{"formula": "a-In–Ga–Zn–O with cation ratio In:Ga:Zn = 1:3:2", "case": "Ga atom (bonded to 4 O at 1.79 to 1.87 Å), defect-free quenched configuration #2", "xc": "r2SCAN with semicore states", "remark": "such values missed their lab check; a learned potential made the glass", "NQCC C_Q for Ga-71 [MHz]": 16.5}
{"formula": "a-In–Ga–Zn–O with cation ratio In:Ga:Zn = 4:2:3", "case": "Ga atom (bonded to 4 O; 3.68 Å from the defect) at an O vacancy (charge +2; the missing O was bonded to 2 In and 1 Ga; nearest metals In at 2.3 Å, In at 2.3 Å, Ga at 2.4 Å, Zn at 2.6 Å and Zn at 3.4 Å)", "xc": "LAK on r2SCAN geometries", "remark": "such values missed their lab check; a learned potential made the glass", "NQCC C_Q for Ga-71 [MHz]": 13.2}
{"formula": "amorphous InGaZnO4 (cooled at 270 K/ps)", "case": "Ga atom (neighbours O at 1.79, 1.83, 1.85 and 1.99 Å; nearest metal Ga at 2.72 Å; 3.15 Å from the defect) at an O vacancy (charge +2; the missing O was bonded to 2 In and 1 Ga; nearest metals In at 2.6 Å, In at 2.6 Å, Zn at 2.8 Å, In at 2.9 Å and Ga at 3.1 Å)", "xc": "LAK on r2SCAN geometries", "remark": "such values missed their lab check; a learned potential made the glass", "NQCC C_Q for Ga-71 [MHz]": 28.0, "EFG asymmetry parameter η": 0.37}
{"formula": "a-In–Ga–Zn–O with cation ratio In:Ga:Zn = 2:1:2", "case": "Ga atom (bonded to 4 O at 1.82 to 1.90 Å), defect-free quenched configuration #3", "xc": "r2SCAN with semicore states", "remark": "such values missed their lab check; a learned potential made the glass", "NQCC C_Q for Ga-71 [MHz]": -12.1}
{"formula": "amorphous In-Ga-O with In:Ga = 1:1", "case": "Ga atom (bonded to 4 O at 1.85 to 1.89 Å), defect-free quenched configuration #3", "xc": "DFT-r2SCAN", "remark": "such values missed their lab check; a learned potential made the glass", "NQCC C_Q for Ga-71 [MHz]": 9.9, "EFG asymmetry parameter η": 0.67}
{"formula": "Ga₂O₃ in the amorphous phase", "case": "Ga atom (bonded to 5 O; 3.57 Å from the defect) at interstitial H (charge -1; as H on metal; nearest metals Ga at 1.6 Å, Ga at 1.9 Å, Ga at 2.8 Å, Ga at 2.9 Å and Ga at 2.9 Å)", "xc": "HSE06 on r2SCAN geometries", "remark": "such values missed their lab check; a learned potential made the glass; usually not the lowest form at this charge; the sign means little, as η is near 1", "NQCC C_Q for Ga-71 [MHz]": 17.3}
{"formula": "a-In–Ga–Zn–O with cation ratio In:Ga:Zn = 1:1:2", "case": "Ga atom (bonded to 4 O at 1.83 to 1.85 Å), defect-free quenched configuration #1", "xc": "HSE06 on r2SCAN geometries", "remark": "such values missed their lab check; a learned potential made the glass; the sign means little, as η is near 1", "NQCC C_Q for Ga-71 [MHz]": 5.1}
{"formula": "a-In–Ga–Zn–O with cation ratio In:Ga:Zn = 3:1:2", "case": "Ga atom (bonded to 4 O; 3.52 Å from the defect) at an O vacancy (charge 0; the missing O was bonded to 1 In and 3 Zn; nearest metals In at 1.7 Å, Zn at 2.0 Å, Zn at 2.3 Å, Zn at 2.5 Å and Zn at 3.4 Å)", "xc": "DFT-r2SCAN", "remark": "such values missed their lab check; a learned potential made the glass; it may ionize in a larger cell", "NQCC C_Q for Ga-71 [MHz]": 14.3, "EFG asymmetry parameter η": 0.37}
{"formula": "a-In–Ga–Zn–O with cation ratio In:Ga:Zn = 1:4:1", "case": "Ga atom (bonded to 5 O; to 4 O without the defect; 3.98 Å from the defect) at interstitial H (charge -1; as H on metal; nearest metals Ga at 1.6 Å, Ga at 2.5 Å, In at 2.7 Å, Ga at 2.9 Å and Ga at 3.4 Å)", "xc": "HSE06 on r2SCAN geometries", "remark": "such values missed their lab check; a learned potential made the glass; usually not the lowest form at this charge", "NQCC C_Q for Ga-71 [MHz]": -20.5}
{"formula": "a-In–Ga–Zn–O with cation ratio In:Ga:Zn = 2:1:3", "case": "Ga atom (bonded to 5 O; 3.98 Å from the defect) at an O vacancy (charge 0; the missing O was bonded to 2 In and 2 Zn; nearest metals Zn at 1.6 Å, In at 1.7 Å, In at 2.4 Å, Zn at 2.4 Å and Zn at 3.7 Å)", "xc": "LAK on r2SCAN geometries", "remark": "such values missed their lab check; a learned potential made the glass", "NQCC C_Q for Ga-71 [MHz]": -15.5}
{"formula": "amorphous In-Ga oxide (In:Ga = 1:5)", "case": "Ga atom (bonded to 5 O at 1.81 to 2.30 Å), defect-free, quenched sample 1", "xc": "DFT-r2SCAN", "remark": "such values missed their lab check; a learned potential made the glass", "NQCC C_Q for Ga-71 [MHz]": -26.8, "EFG asymmetry parameter η": 0.28}
{"formula": "a-In–Ga–Zn–O with cation ratio In:Ga:Zn = 2:3:1", "case": "Ga atom (bonded to 4 O at 1.82 to 1.88 Å) (the lower in coupling of 2 such), defect-free quenched configuration #1", "xc": "LAK on r2SCAN geometries", "remark": "such values missed their lab check; a learned potential made the glass", "NQCC C_Q for Ga-71 [MHz]": -10.8}
{"formula": "a-In–Ga–Zn–O with cation ratio In:Ga:Zn = 2:1:1", "case": "Ga atom (bonded to 4 O at 1.81 to 1.88 Å), defect-free quenched configuration #2", "xc": "LAK on r2SCAN geometries", "remark": "such values missed their lab check; a learned potential made the glass; the sign means little, as η is near 1", "NQCC C_Q for Ga-71 [MHz]": 14.9}
{"formula": "a-In–Ga–Zn–O with cation ratio In:Ga:Zn = 3:2:1", "case": "Ga atom (bonded to 4 O; 3.18 Å from the defect) at interstitial H (charge -1; as a hydroxyl; nearest metals In at 2.6 Å, In at 2.7 Å, In at 2.9 Å, In at 2.9 Å and Ga at 3.2 Å)", "xc": "LAK on r2SCAN geometries", "remark": "such values missed their lab check; a learned potential made the glass; it may ionize in a larger cell; metals trap two of the electrons, and in HSE06 such forms are almost never as stable as charge +1", "NQCC C_Q for Ga-71 [MHz]": 20.6}
{"formula": "amorphous In-Ga-O with In:Ga = 3:1", "case": "Ga atom (bonded to 5 O; 3.90 Å from the defect) at an O vacancy holding one H (charge -1; as H on metal; the missing O was bonded to 1 In and 2 Ga; nearest metals Ga at 1.7 Å, Ga at 1.9 Å, In at 2.0 Å, In at 3.2 Å and Ga at 3.2 Å)", "xc": "LAK on r2SCAN geometries", "remark": "such values missed their lab check; a learned potential made the glass; it may ionize in a larger cell; metals trap two of the electrons, and in HSE06 such forms are almost never as stable as charge +1", "NQCC C_Q for Ga-71 [MHz]": 9.0}
{"formula": "amorphous Ga-Zn oxide (Ga:Zn = 5:1)", "case": "Ga atom (bonded to 4 O; 3.60 Å from the defect) at interstitial H (charge -1; as H on metal; nearest metals Ga at 1.6 Å, Ga at 2.5 Å, Ga at 2.8 Å, Ga at 3.0 Å and Ga at 3.3 Å)", "xc": "DFT-r2SCAN", "remark": "such values missed their lab check; a learned potential made the glass; usually not the lowest form at this charge", "NQCC C_Q for Ga-71 [MHz]": -17.0, "EFG asymmetry parameter η": 0.20}
{"formula": "amorphous In-Ga-O with In:Ga = 1:2", "case": "Ga atom (bonded to 4 O; 3.39 Å from the defect) at interstitial H (charge +1; as a hydroxyl; nearest metals Ga at 2.3 Å, In at 2.5 Å, In at 2.5 Å, Ga at 2.7 Å and Ga at 2.9 Å)", "xc": "DFT-r2SCAN", "remark": "such values missed their lab check; a learned potential made the glass", "NQCC C_Q for Ga-71 [MHz]": 23.2, "EFG asymmetry parameter η": 0.48}
{"formula": "a-In–Ga–Zn–O with cation ratio In:Ga:Zn = 1:3:6", "case": "Ga atom (bonded to 4 O; 3.71 Å from the defect) at an O vacancy holding two H (charge 0; as two H on metals; the missing O was bonded to 1 Ga and 3 Zn; nearest metals Ga at 1.9 Å, Zn at 2.0 Å, Zn at 2.0 Å, Zn at 2.3 Å and Ga at 3.4 Å)", "xc": "DFT-r2SCAN", "remark": "such values missed their lab check; a learned potential made the glass", "NQCC C_Q for Ga-71 [MHz]": 24.1, "EFG asymmetry parameter η": 0.36}